First-principles data

Within HSE06+D3(BJ), H_i near the a-SiO2/1L-MoS2 interface (0.4 Å into monolayer MoS2 from interface 1, bonded to 1 O in charge state +1 and to 1 S in charge state -1) (remark: one site in one model; this method missed its lab check) is found to have a vertical 0 → -1 transition level above the valence band maximum of monolayer MoS2 of 2.18 eV, a reorganization energy in the final charge state, q = 0 → -1 of 0.30 eV, a vertical -1 → 0 transition level above the valence band maximum of monolayer MoS2 of 1.67 eV, a reorganization energy in the final charge state, q = -1 → 0 of 0.21 eV and a mass-weighted atomic displacement on charge capture or emission, ΔQ (0/-1) of 5.5 amu^½ Å.